Calculated properties

Ni7 Ti2 (space group #162) was studied in r²SCAN, where its magnetic moment equals 0.06 μB per atom.
Within r²SCAN+U+rVV10, TiMoSiO4(PO4)2 (space group P-1) is found to have a formation energy of -2.54 eV per atom.
Within GGA-PBEsol, a (411)-oriented surface of Nb1 Ni8 (space group #139) is found to have a surface energy of 2.67 J/m².
Within r²SCAN+rVV10, O5 Sr3 Zr1 (space group #127) is found to have a bulk modulus of 112 GPa.
Cs5Cd3F11 (space group P4/mmm) was studied in r²SCAN+rVV10, where its volume equals 19.8 Å³ per atom.
As1 Li1 Se1 Sr4 Te2 (space group #194) was studied in r²SCAN+rVV10, where its density equals 4.57 g/cm³, its energy above competing phases equals 16 meV/atom and its cohesive energy equals 4.07 eV/atom.
Within r²SCAN, MgNi4In (space group F-43m) is found to have a calculated band gap of 0.00 eV.
Bi1 Cu1 I4 (space group #91) was studied in r²SCAN+rVV10, where its bulk modulus equals 22 GPa.